Au2 Ru1 Ti1 [P4/mmm, tetragonal]; LAK; formation energy: -0.17 eV/atom
Ag2 As1 Cu1 Se4 [I-4, tetragonal]; LDA; formation energy: -0.05 eV/atom
Al1 K1 S2 [C2, monoclinic]; vdW-DF3-opt2; formation energy: -1.38 eV/atom
Pb3 Si2 Sn3 [P3m1, trigonal]; PBEsol; formation energy: 0.28 eV/atom